Simulation summary

rev-vdW-DF2 run on the reaction 3 Al(C2H5)3(g) + 1/2 [NiCl2]2(g) → NiAl(s) + 2 Al(C2H5)2Cl(g) + 5/2 C2H4(g) + 5/2 C2H6(g) (remark: this method missed its lab check, putting depositions too far uphill) finished: electronic energy of reaction = -4.29 eV, Gibbs free energy of reaction at 200 °C and 1 bar partial pressure of each gas = -6.29 eV, Gibbs free energy of reaction at 300 °C and 1 bar partial pressure of each gas = -6.68 eV, Gibbs free energy of reaction at 400 °C and 1 bar partial pressure of each gas = -7.06 eV
optB88-vdW//rev-vdW-DF2 run on reaction Ni(Me-amd)2(g) → Ni(s) + 2 C2H4(g) + 4 HCN(g) + 3 H2(g), Me-amd: N,N'-dimethylacetamidinate (remark: this method missed its lab check, putting depositions too far uphill) finished: electronic energy of reaction = 6.81 eV, Gibbs free energy of reaction at 200 °C and 1 bar partial pressure of each gas = 0.23 eV, Gibbs free energy of reaction at 300 °C and 1 bar partial pressure of each gas = -0.91 eV, Gibbs free energy of reaction at 400 °C and 1 bar partial pressure of each gas = -2.06 eV